Computed values

HSE06 hybrid DFT predicts that an O vacancy with added F near the interface of amorphous Al2O3 on amorphous InGaZnO4 (2.0 Å into the amorphous Al2O3 from interface 2) (remark: one site in one model; not checked against measurements) has an energy gain on capture of a free F atom (positive if bound) without change of the charge state +1 of 7.42 eV.
transition-state theory on optB88-vdW//r²SCAN+rVV10 gives the reaction O-H* + RuCp2 → O-Ru(C5H5)* + CpH (RuCp2 = bis(cyclopentadienyl)ruthenium) at a full inhibitor layer of bis(dimethylamino)dimethylsilane (bound by SiMe2(NMe2)2 + H* → SiC4H12N* + C2H7N; 2.1 per nm²), less one molecule per cell, on amorphous SiO2 with 4.1 OH per nm² (1.45 nm² cell, gas at 10 Pa) (remark: not checked against measurements; one patch of a glass that a learned potential made; the reference layer relaxed to a lower form; the slab has a lower form; with estimated vibrations) an Arrhenius activation energy for reaction from the adsorbed state (250 °C) of 2.18 eV, a base-10 logarithm of the unimolecular rate constant from the adsorbed state in s⁻¹ at 250 °C of -9.4, a log10 of the rate constant of the reverse reaction in s⁻¹ at 250 °C of 4.9, an E$_{a}$ for desorption of the gaseous product (Arrhenius, 250 °C) of 1.20 eV, a lg(k$_{des}$/s⁻¹) for gaseous product desorption, T = 250 °C of 6.4 and a log10 of the fraction of impinging molecules that react at 250 °C of -17.6.
HSE06 hybrid DFT gives La-doped polar orthorhombic (Pca2_1) HfO$_{2}$ with La on 6.25% of cation sites, compensating vacancies on 1.56% and uncompensated vacancies on 3.12% of the O sites (stress-free, one quasi-random Hf30La2O61 cell, single domain, axis 1 the long one and 3 along the polarization as counted from fluorite) (remark: not checked against measurements) a stiffness coefficient C11 of 332 GPa, a stiffness coefficient C22 of 374 GPa, a stiffness coefficient C33 of 370 GPa, a stiffness coefficient C23 of 122 GPa, a stiffness coefficient C13 of 98 GPa and a stiffness coefficient C12 of 128 GPa.
a collision-limit estimate on ωB97M(2)//PBE0-D3(BJ) gives the gas-phase reaction V(NtBu)Me3 → V(NtBu)Me2 + Me (remark: not checked against measurements) a log₁₀ of the upper-bound high-pressure-limit rate coefficient in s⁻¹ at 200 °C of -11.5, a log₁₀ of the upper-bound high-pressure-limit rate coefficient in s⁻¹ at 300 °C of -6.3 and a log₁₀ of the upper-bound high-pressure-limit rate coefficient in s⁻¹ at 400 °C of -2.6.